Calculated properties

* Si3C (space group P3m1), N substituting for C, 1 in 9: PBEsol unit-cell edge length a 3.377 Å, c lattice constant 5.880 Å, average distance from the dopant site to its 4 nearest neighbors 2.013 Å, change in cell volume per atom 0.107 %